DFT results

Q: What does DFT-LDA give for ζ′-Au5Sn?
A: The DOS within ~0.4 eV of EF is 0.277 states/eV per atom.

Q: What does EAM (force field) give for the (110) Ti2MoAu surface in Fm-3m, #225 (6.7 Å slab)?
A: The specific surface energy is 1.3 J/m².